formula & space group & case & method & remark & result \\
\hline
NiSn$_{2}$ intermetallic & Fm-3m, cubic & - & GGA-PBEsol & - & bulk modulus B$_{0}$ 95 GPa \\
In$_{2}$AlN$_{3}$ (indium aluminum nitride) & P3m1, trigonal & uniaxial [0001] strain of -1.5% & revM11 & - & calculated minimum direct energy gap 6.878 eV \\
CsCl-type RhAl & - & biaxial ε$_{∥}$ = +1%, (111) plane & SCAN & - & D(E) averaged from about 0.2 eV below to about 0.2 eV above E$_{F}$ 0.248 states/eV per atom; mean Fermi velocity ⟨v$_{F}$⟩ 5.868 10⁵ m/s; E(ε) − E(0) 3.422 meV/atom; avg. in-plane stress (+ = tension) 4.330 GPa \\
Ir$_{5}$Rh$_{3}$ intermetallic & P4/mmm, tetragonal & - & BEEF-vdW & - & D(E) averaged from about 0.2 eV below to about 0.2 eV above E$_{F}$ 1.113 states/eV per atom \\
BaMg$_{2}$AgGa intermetallic & I4mm, tetragonal & - & GGA-PBEsol & doubtful: it relaxed to a cell whose proportions differ from the given one's by over 8% & out-of-plane (c-axis) ρλ product 16.77 10⁻¹⁶ Ω m² \\
NaAgAsCl6 & C2 & - & SevenNet-l3i5 (machine-learned potential) & - & lowest ω$_{opt}$(Γ) (< 0 if imaginary) 23.82 cm^-1 \\
Ca$_{2}$Ga$_{2}$Se$_{5}$ (calcium gallium selenide) & P-3m1, trigonal & - & rev-vdW-DF2 & - & E$_{form}$ -1.18 eV atom⁻¹ \\
LaNi2Sn & R-3m & - & GGA-PBEsol & - & resistivity ρ at 300 K 30.3 μΩ·cm \\